formula  symmetry  case  functional  remark  result  observed
caesium calcium bromide (CsCaBr3)  Cmcm, no. 63  (100)-oriented surface, 6.4-Å-thick slab  vdW-DF3-opt1  -  electron affinity 2.01 eV  -
Sr5Ga2Sn  Fmmm  -  r²SCAN+SOC  -  density of states within about 0.4 eV of the Fermi level 0.748 states/eV per atom  -
In5NP2As2  Cm, no. 8  -  r²SCAN  -  computed band gap 0.00 eV  -
Y3Ir2Ga9  C2/m, no. 12  silicon-for-gallium substitution (8-fold site), on 1 of 18 sublattice sites  HSE  -  substitution energy 0.36 eV  -
Ni4S  -  (001)-oriented film, about 10 Å thick, with manganese in place of the outermost nickel  r²SCAN  -  work function 3.64 eV  -
wurtzite GaAs  P63mc  -  HSEsol  -  computed widest gap near the Fermi level 1.419 eV; computed gap between filled and empty levels 1.419 eV  GaAs (F-43m): band gap 1.35 eV (direct)
Hf8CN4  R-3m, no. 166  zirconium-for-hafnium substitution (3-fold site), on 1 of 32 sublattice sites  GGA-PBEsol  -  substitution energy -0.11 eV  -
ordered InAs0.5Sb0.5  P1, no. 1  selenium-for-antimony substitution (site 1 of 2), on 1 of 8 sublattice sites  r²SCAN  doubtful  substitution energy -0.36 eV  -
Ta2Nb2MoSe10  R3m, no. 160  neutral tantalum vacancy (site 2 of 2), 45-atom simulation cell, with respect to the elemental phases  SOGGA  doubtful: it includes the strain energy of another functional's geometry  formation energy 4.61 eV  -
HfZrSi4  P-1  -  rSCAN  doubtful: it includes the strain energy of another functional's geometry  energy of mixing from HfSi2 and ZrSi2 in the Cmcm structure 0.217 meV/atom  -
V4AgTe8  F-43m  -  r²SCAN  -  volume 26.6 Å³/atom  -
MgRh5Zn4  P4/mmm  -  r²SCAN  doubtful: the average over energy may be far from the value at the Fermi level itself, and can even change the other way  density of states within about 0.4 eV of the Fermi level 0.719 states/eV per atom  -
Ti4O5  I4/m  S substituting for O (5-fold site), 1 in 20  r²SCAN  -  lattice constant c 4.164 Å; mean distance from the doped site to its 5 nearest neighbours 2.314 Å; change in volume per atom 2.519 %  -
half-Heusler ZrPdGe  F-43m  Nb substituting for Zr, 1 in 8  r²SCAN  -  substitution energy 2.05 eV  -
La2Pt3AgGe4  P-4m2, no. 115  neutral germanium vacancy (site 2 of 3), periodic cell with 30 atoms  GGA-PBEsol  -  density of states within about 0.4 eV of the Fermi level 0.496 states/eV per atom  -
ScIBr  P2_1/m, no. 11  atomically thin sheet, 3 monolayers  HSE06+D3(BJ)  doubtful: the cells may differ in a second way, such as a distortion that only some of them made, so their differences needn't come from the stated change  density of states within about 0.2 eV of the Fermi level 0.509 states/eV per atom  -
Cs2Rb2Na4Se3S  I4mm, no. 107  -  MACE-MPA-0 (machine-learned potential)  -  transverse speed of sound in a polycrystal 1.758 km/s; elastic Debye temperature 183.1 K  -
B11 TiAg  P4/nmm, no. 129  yttrium-for-titanium substitution, on 1 of 16 sublattice sites  GGA-PBEsol  -  substitution energy 0.85 eV  -
Cs2ReFBr5  I4mm, no. 107  -  optPBE-vdW  not the ground state; doubtful  hole mass (harmonic mean over directions) 3.112 m_e  -
wurtzite-stannite Cu2CdSiSe4  -  bismuth-for-silicon substitution, on 1 of 4 sublattice sites  HSE  -  computed widest gap near the Fermi level 1.232 eV; computed gap between filled and empty levels 0.000 eV  -
Rh2AgAuP4O16  C2/m, no. 12  -  GGA-PBEsol  doubtful: the cell and its end members may not have kept one structure  energy of mixing from RhAgP2O8 and RhAuP2O8 in the C2/m structure -1.068 meV/atom  -
Sr2LaAg6  P6/mmm, no. 191  -  r²SCAN  -  lattice constant a 8.268 Å; lattice constant c 3.945 Å; density 6.836 g/cm³; mean distance to the nearest neighbour 2.960 Å; shortest distance between two atoms 2.746 Å  -
Ti4NbCo5  P4/mmm  (101) surface, 11.4 Å film  r²SCAN  -  density of states within about 0.2 eV of the Fermi level 0.653 states/eV per atom; spin polarisation near the Fermi level 40.65 %; largest spin moment on one atom 1.567 μB  -
Co3Pd  P4/mmm, no. 123  neutral cobalt-on-palladium antisite defect, Pd-rich limit, 32-atom supercell  SevenNet-l3i5 (machine-learned potential)  -  formation energy 0.25 eV  -
Sr2Pb4Te3Se3  C2/m, no. 12  -  PET-OMat-S (machine-learned potential)  -  bulk modulus 39 GPa  -
SbAsO3  -  neutral arsenic-on-antimony antisite defect in a sheet, periodic cell with 30 atoms  HSE  -  computed widest gap near the Fermi level 5.299 eV; computed gap between filled and empty levels 5.299 eV  -
MoCo8(110) slab  I4/mmm, no. 139  15.8-Å-thick slab  GGA-PBEsol  -  mean distance to the nearest neighbour 2.404 Å; distance between the film's outermost nuclei 13.99 Å; shortest distance between two atoms 2.363 Å  -
thulium (Tm)  -  (001)-oriented film, about 8 Å thick, with lanthanum in place of the outermost thulium  GGA-PBEsol  -  work function 2.95 eV  -
Al6Ge5  R-3c  Sn substituting for Al, 1 in 24  PET-MAD-S 1.6 (machine-learned potential)  -  substitution energy 0.61 eV  -
RuNi3Cu2(11-20) slab  P3m1, no. 156  7.6-Å-thick slab  BEEF-vdW  -  computed band gap 0.00 eV  -
Na4Ag2PSb  Amm2  Ge substituting for Sb, 1 in 4  TM  doubtful: it includes the strain energy of another functional's geometry  substitution energy 1.57 eV  -
Ba4AuGa  P4/mmm, no. 123  lanthanum-for-barium substitution (next to 5 Ba and 4 Ga), on 1 of 16 sublattice sites  HSE  -  substitution energy -0.12 eV  -